Simulation summary

Ag(100) (Fm-3m) contact on DyCl3(010) (Cmcm) | r2SCAN+rVV10 with HSE06 band edges (remark: this method failed a lab check: a barrier's change between two metals on one substrate; 4f levels left out) | n-SBH: 0.31 eV | p-SBH: 4.48 eV